C (space group Fd-3m), Li on C's site, charge +1, spin 1, about C3v symmetry, nucleus: C with 4 C at 1.54 to 1.57 Å, 4.45 Å from the atom with the most spin, mean of 3 alike by r²SCAN on HSE06 geometries (remark: may be spin-contaminated) => net spin on the atom (in its Voronoi cell) -0.025 electrons
zinc blende GaAs, Fe_i, charge +2, spin 2, about C3v symmetry, nucleus: Ga with 4 As at 2.43 to 2.52 Å and 1 Fe at 3.00 Å, 3.0 Å from the atom with the most spin, mean of 3 alike by PBEsol on HSE06 geometries => net spin on the atom (in its Voronoi cell) 0.002 electrons
4H-SiC (space group P6_3mc), As_Si–Mg_Si, 4H polytype, charge 0, spin 1/2, on the quasi-cubic site of Si and the quasi-cubic site of Si, about C1 symmetry, nucleus: Si with 4 C at 1.85 to 1.89 Å, 1.85 Å from the atom with the most spin, the higher in isotropic coupling's size of 2 such by DFT-HSE06 => net spin on the atom (in its Voronoi cell) 0.001 electrons, net s spin on the atom (in its PAW sphere) -0.003 electrons, net p spin on the atom (in its PAW sphere) -0.008 electrons, net d spin on the atom (in its PAW sphere) 0.010 electrons
A-type La2O3, Cr_La, charge -1, spin 2, about C1 symmetry, nucleus: La with 7 O at 2.34 to 2.96 Å, 3.98 Å from the atom with the most spin by DFT-HSE06 => net spin on the atom (in its Voronoi cell) 0.003 electrons, net d spin on the atom (in its PAW sphere) 0.002 electrons, net f spin on the atom (in its PAW sphere) 0.001 electrons
o-HfO2 (space group Pca2_1), La_Hf–Si_Hf, charge 0, spin 1/2, about C1 symmetry, nucleus: La with 8 O at 2.32 to 2.90 Å, part of the defect, 4.54 Å from the atom with the most spin by DD-PBE0 on HSE06 geometries (remark: a lower, rearranged state exists; the electron may be partly the host's own) => net spin on the atom (in its Voronoi cell) 0.007 electrons
HfSiO4 (space group I41/amd), Y on Hf's site next to interstitial H, charge -1, spin 1/2, about C1 symmetry, nucleus: Si with 4 O at 1.62 to 1.65 Å, 1.87 Å from the atom with the most spin by DFT-HSE06 (remark: this charge is never the stable one) => net spin on the atom (in its Voronoi cell) 0.002 electrons, net s spin on the atom (in its PAW sphere) -0.003 electrons, net p spin on the atom (in its PAW sphere) -0.003 electrons, net d spin on the atom (in its PAW sphere) 0.005 electrons
c-Si, Ge_Si–Cu_i, charge 0, spin 1/2, about C2v symmetry, nucleus: Ge with 4 Si at 2.39 to 2.44 Å and 1 Cu at 2.79 Å, part of the defect, 2.79 Å from the atom with the most spin by DFT-HSE06 (remark: probably depends on the cell's size) => net spin on the atom (in its Voronoi cell) 0.009 electrons, net s spin on the atom (in its PAW sphere) 0.004 electrons, net p spin on the atom (in its PAW sphere) -0.001 electrons, net d spin on the atom (in its PAW sphere) 0.002 electrons
zinc-blende SiGe (space group F-43m), Sn on Ge's site next to a vacancy of Si, an ordered alloy, charge -1, spin 1/2, about Cs symmetry, nucleus: Si with 4 Ge at 2.39 to 2.41 Å, 2.41 Å from the atom with the most spin, mean of 2 alike by DD-PBE0 on HSE06 geometries (remark: sensitive to the k-mesh) => net spin on the atom (in its Voronoi cell) 0.033 electrons
monoclinic ZrO2 (space group P21/c), Te on O's site, charge +1, spin 1/2, on the O site with 3 Zr at a mean 2.09 Å, about C1 symmetry, nucleus: Zr with 6 O at 2.04 to 2.31 Å and 1 Te at 2.71 Å, 2.71 Å from the atom with the most spin by r²SCAN on HSE06 geometries (remark: this charge is never the stable one) => net spin on the atom (in its Voronoi cell) 0.128 electrons
2H-AlN, Ga_Al–Ti_Al, charge 0, spin 1/2, about C1 symmetry, nucleus: Ga with 4 N at 1.93 to 1.96 Å, part of the defect, 3.19 Å from the atom with the most spin by DFT-HSE06 => net spin on the atom (in its Voronoi cell) 0.008 electrons, net s spin on the atom (in its PAW sphere) 0.003 electrons, net p spin on the atom (in its PAW sphere) 0.004 electrons, net d spin on the atom (in its PAW sphere) 0.001 electrons
tetragonal rutile SnO2, N_O–N_O, charge +1, spin 1/2, about C1 symmetry, nucleus: Sn with 4 O at 1.96 to 2.08 Å and 2 N at 2.09 to 2.14 Å, 2.09 Å from the atom with the most spin by r²SCAN on HSE06 geometries (remark: this charge is never the stable one) => net spin on the atom (in its Voronoi cell) 0.002 electrons
diamond-cubic Ge (space group Fd-3m), Sn_Ge–H_i, at the measured lattice, charge 0, spin 1/2, about C3v symmetry, nucleus: Ge with 3 Ge at 2.43 to 2.45 Å and 1 Sn at 2.60 Å, 2.6 Å from the atom with the most spin, mean of 3 alike by DFT-HSE06 (remark: this charge is never the stable one; sensitive to the k-mesh) => net spin on the atom (in its Voronoi cell) 0.033 electrons, net s spin on the atom (in its PAW sphere) 0.002 electrons, net p spin on the atom (in its PAW sphere) 0.013 electrons, net d spin on the atom (in its PAW sphere) 0.002 electrons
β-Ga2O3, Li_Ga–Ti_Ga, charge +1, spin 1, on the Ga site with 4 O at a mean 1.84 Å and the Ga site with 6 O at a mean 2.00 Å, about C1 symmetry, nucleus: Ti with 6 O at 1.75 to 2.21 Å, part of the defect, 4.55 Å from the atom with the most spin by r²SCAN on HSE06 geometries => net spin on the atom (in its Voronoi cell) -0.001 electrons
bixbyite In2O3 (space group Ia-3), Hf_In–V_In, charge -1, spin 1/2, on the In site with 6 O at a mean 2.18 Å and the In site with 6 O at a mean 2.19 Å, about C1 symmetry, nucleus: Hf with 6 O at 1.97 to 2.24 Å, part of the defect, 5.39 Å from the atom with the most spin by PBEsol on HSE06 geometries (remark: this charge is never the stable one) => net spin on the atom (in its Voronoi cell) 0.000 electrons
ordered Hf0.5Zr0.5O2 (space group Pc), La_Zr–H_i, polar orthorhombic phase, Hf and Zr in alternate (001) planes, charge +1, spin 1/2, about C1 symmetry, nucleus: Hf with 7 O at 2.02 to 2.34 Å, 2.08 Å from the atom with the most spin by PBEsol on HSE06 geometries (remark: a lower, rearranged state exists) => net spin on the atom (in its Voronoi cell) -0.007 electrons
cubic Y2O3 (space group Ia-3), Al on Y's site next to Zr on Y's site, charge 0, spin 1/2, on the Y site with 6 O at a mean 2.28 Å and the Y site with 6 O at a mean 2.28 Å, about C1 symmetry, nucleus: Y with 6 O at 2.22 to 2.46 Å, 3.79 Å from the atom with the most spin by DFT-HSE06 => net spin on the atom (in its Voronoi cell) 0.186 electrons, net s spin on the atom (in its PAW sphere) 0.010 electrons, net p spin on the atom (in its PAW sphere) 0.032 electrons, net d spin on the atom (in its PAW sphere) 0.078 electrons, net f spin on the atom (in its PAW sphere) 0.004 electrons